Calculated properties

Within MACE-MPA-0 (machine-learned potential), AuAl2Bi2 (C2/c) (remark: without LO-TO splitting) is found to have a top optical phonon of 241 cm⁻¹. SnSiO4 (Cmmm) was studied in WC, where its computed smallest direct gap equals 2.120 eV.